Formula & Case & Functional & Remark & Binding energy of the Mo 3d5/2 photoemission line (zero at the Fermi level, calibrated using one measured line) [eV] & ΔE$_{B}$(Mo 3d5/2) relative to the substrate line [eV] \\
\hline
bare Mo(110) & surface Mo atom (bonded to 10 Mo, and to Se of the adsorbate; level with the adsorbate-free surface's top heavy atom; one of 3 alike) beside reacted H2Se (split into Se (on Mo) and 2 × H (on Mo)), coverage 0.89 per nm² & RPBE ΔSCF on r²SCAN+rVV10 geometries & its lab check passed, but had no case like this; other products may be lower & 227.75 & -0.14 \\